First-principles data

| crystal | space group | case | functional | remark | result |
|---|---|---|---|---|---|
| beta-Si3N4 | P63/m | Ge on Si's site next to a vacancy of N, on the N site with 3 Si neighbours at a mean 1.74 Å, net spin 0 μB at charge +1 and 1 μB at charge 0, in a metastable form at charge 0 | HSE | such values missed their lab check | lattice relaxation energy in charge state +1, starting from the relaxed structure of charge state 0 0.84 eV; HR factor, q = +1, starting at the q = 0 geometry 19; effective phonon frequency ħΩ for charge state +1 in the +1/0 configuration coordinate diagram 36 meV; lattice relaxation energy in charge state 0, starting from the relaxed structure of charge state +1 0.84 eV; HR factor, q = 0, starting at the q = +1 geometry 19; effective phonon frequency ħΩ for charge state 0 in the +1/0 configuration coordinate diagram 36 meV |
| H-terminated Si(001)-(2×1) stepped surface whose SB step edges are rebonded | - | reaction SiCl4(g) + H* → SiCl3* + HCl(g) (exchange with a surface group; the two bonds swap partners) at a surface Si atom that is rebonded to a step, 4.73 nm² cell | ωB97M-V//r2SCAN+rVV10 | not checked against measurements; a lower path may exist | surface reaction barrier from the adsorbed reactant, E_act 2.22 eV; ΔE_TS with reactants at infinite separation as reference 1.75 eV; activation energy of the reverse reaction starting from the adsorbed products 1.71 eV; overall activation energy, largest rise from any state to a later one, with desorption included 2.22 eV |
| Ti5Si3 | P63/mcm | - | PBEsol + Boltzmann transport | the same calculation in r2SCAN missed its lab check | phonon-limited electrical resistivity along a at 373 K 78.2 μΩ-cm; phonon-limited electrical resistivity along c at 373 K 38.2 μΩ-cm; phonon-limited electrical resistivity at 373 K, averaged over directions 58.0 μΩ-cm |
| Ir(111) with 1.0×10¹⁴ O/cm² on its terrace | - | etch step *IrO + *O → IrO2(g) (the Ir is an adatom, and takes O from the terrace), 1.02 nm² cell | transition-state theory on rev-vdW-DF2//r2SCAN+rVV10 | not checked against measurements; a higher saddle may lie on the way; the products lie above the transition state | lg(k/s⁻¹) for passage over the barrier at 25 °C -2.4; lg(k/s⁻¹) for passage over the barrier at 250 °C 4.2; lg(k/s⁻¹) for passage over the barrier at 600 °C 7.7 |